TaC/Al0.75Sc0.25N/TaC stack in short circuit ((0001)-oriented wurtzite film, Ta-terminated (111) electrodes), 8 cation layers, cation-ordered alloy with the minority species in zigzag chains, rocksalt-structured TaC strained into lattice match with the film, sharp-interface monodomain model, layers indexed from the interface at the tail of P by r²SCAN+rVV10 (remark: not checked against measurements) -> N(EF) in cation plane 7 0.0052 per eV per cation, N(EF) in cation plane 8 0.019 per eV per cation
a-HfO2/a-SiO2 stack (model 2), Hf atom (bonded to 5 O at 1.95 to 2.10 Å; 6.1 Å into the amorphous HfO2 from the interface) in a stack by PBEsol ΔSCF on HSE06 geometries (remark: atoms' shifts narrowly missed their lab check; one small model of the interface; the frozen core made Hf's shifts 21% too large in test molecules) -> Hf 4f XPS peak shift towards higher binding energy from the average position inside the amorphous HfO2 -0.41 eV, initial-state component of the hafnium 4f chemical shift from the mean peak position inside the amorphous HfO2 -0.48 eV, final-state contribution to the Hf 4f core-level shift relative to the mean line inside the amorphous HfO2 0.07 eV
an extra O atom in amorphous Ir45Ta55, in one cell, at the highest saddle of the easiest endless path, with nearby atoms Ta 2.01, Ta 2.04, Ta 2.12, Ir 2.21 Å away by r²SCAN (remark: a learned potential made the glass; no mode is imaginary here, as the unstable one also moves the host) -> O vibrational frequency (frozen host, lowest of three modes) 268 1/cm, frozen-host O vibrational frequency ν2 (second of three in ascending order) 414 1/cm, highest of the three normal-mode frequencies of oxygen in a rigid host 537 1/cm
IGZO (space group R3m, rhombohedral), silver at an interstitial site by G₀W₀@r²SCAN + r²SCAN relaxation energies (remark: a lower state may be missing; less sure for a partly filled d or f shell; the host's gap may be too narrow; not converged with the cell's size; not checked against measurements) -> trap level Et − Ev (2+/+) 0.83 eV
Heusler MgNi2In (space group Fm-3m, cubic) by r²SCAN + Boltzmann transport (remark: this method missed its lab check) -> intrinsic (phonon-limited) resistivity ρ at 295 K 6.36 μΩ·cm, intrinsic (phonon-limited) resistivity ρ at 373 K 8.18 μΩ·cm, intrinsic (phonon-limited) resistivity ρ at 673 K 15.0 μΩ·cm
TiCu4 (space group Pnma), r2SCAN structure, axes b < a < c by GGA-PBEsol -> ballistic conductance per unit area across the (111) plane 0.504 ×10¹⁵ S/m²
perovskite NaTaO3, stress-free, space group Pnma, pseudocubic axes a ≤ b ≤ c, single domain at 0 K and fixed strain by GGA-PBEsol (remark: the same calculation in r2SCAN+rVV10 missed its lab check; the soft mode is very sensitive to the pseudopotentials) -> εs along a 172, static permittivity εb 172, static permittivity εc 165
model native oxide of Mo: a-MoO3, 4.1 OH nm⁻², reaction C4H9S* → C4H8 + SH* at a full inhibitor layer of butanethiol (bound by BuSH + OH* → C4H9S* + H2O; 4.1 per nm²), 1.46 nm² supercell by rev-vdW-DF2//r²SCAN+rVV10 (remark: r2SCAN+rVV10 missed its lab check on layers' densities and losses; its electronic state is in doubt; may be too low, as electrons probably enter the slab's coarsely sampled conduction band; one patch of a glass that a learned potential made) -> activation energy barrier 2.04 eV